First-principles data

C$_4$Hf$_2$Nb$_3$Ti$_3$ (space group P3m1) by r2SCAN meta-GGA => length of lattice vector a 3.116 Å, lattice parameter c 20.01 Å
NbVO4 (space group Pmc21) by r2SCAN meta-GGA => mean bond length at the Nb site for 6-fold coordination 1.995 Å
Nb2GaN (space group P63/mmc), (11-20) surface, 7.8 Å film by r2SCAN meta-GGA (remark: doubtful: it includes the strain energy of another functional's geometry) => specific surface energy 1.93 J m-2
AgBS$_2$, (100)-cut slab, thickness ≈ 13 Å, indices referred to the ordered cell by PBEsol+D3(BJ) => CBM depth below vacuum 4.28 eV